formula	case	theory	remark	Zr 3d5/2 binding energy shift relative to the substrate peak [eV]
clean monoclinic ZrO2(-111) surface	surface Zr atom (bonded to 6 O, and to F of the adsorbate; 0.8 Å below the adsorbate-free surface's top heavy atom) beside intact adsorbed HF, coverage 0.75 per nm²	PBEsol ΔSCF on r2SCAN+rVV10 geometries	its lab check passed, but had no case like this; at best metastable, as a reacted form is lower; less sure for a transition metal in a compound	0.08